With hybrid DFT (HSE06), we obtain for an oxygen vacancy in cuspidine (Ca4Si2O7F2) (Wyckoff position 4e at (0.3, 0.54, 0.84)) a (+2/0) charge transition level above the VBM of 4.03 eV and a (+2/0) charge transition level below the CBM of 2.42 eV.
Calculations on vanadium on the germanium site in Ag2BeGeSe4 (I-4, #82) with hybrid DFT (HSE06) yield a (0/-1) charge transition level above the VBM of 0.53 eV and a (0/-1) charge transition level below the CBM of 1.17 eV.
With r²SCAN with HSE06 band edges, we obtain for a scandium self-interstitial in ScWN3 (R3c, #161) (remark: further charges may be stable) a (+3/+1) charge transition level above the VBM of 1.92 eV and a (+3/+1) charge transition level below the CBM of 0.52 eV.
With r²SCAN with HSE06 band edges, we obtain for antisite aluminum on the nitrogen sublattice in Al11O15N (P1, #1) a (+4/+3) charge transition level above the VBM of 4.11 eV, a (+3/+1) charge transition level below the CBM of 1.20 eV and a (+1/0) charge transition level below the CBM of 1.02 eV.
Calculations on an oxygen vacancy in dirhodium trioxide(II) (4c lattice site at (0, 0.55, 0.25) in reduced coordinates) with DD-RSH-CAM yield a (-1/-2) charge transition level above the VBM of 1.91 eV and a (-1/-2) charge transition level below the CBM of 0.64 eV.
Calculations on antisite tungsten on the indium sublattice in CuInW2O8 (C2/c, #15) with r²SCAN with HSE06 band edges yield a (+2/+1) charge transition level above the VBM of 0.72 eV, a (+2/+1) charge transition level below the CBM of 0.97 eV, a (+1/0) charge transition level above the VBM of 1.08 eV and a (+1/0) charge transition level below the CBM of 0.60 eV.
With r²SCAN with HSE06 band edges, we obtain for a scandium self-interstitial in scandium orthoaluminate perovskite (Pnma, #62) (remark: further charges may be stable) a (+3/+2) charge transition level above the VBM of 4.68 eV, a (+3/+2) charge transition level below the CBM of 1.89 eV and a (+2/+1) charge transition level below the CBM of 1.68 eV.
Calculations on magnesium on the copper site in CZSiS (Pmn2_1, #31) with r²SCAN with HSE06 band edges yield a (+1/-1) charge transition level above the VBM of 2.46 eV and a (+1/-1) charge transition level below the CBM of 0.21 eV.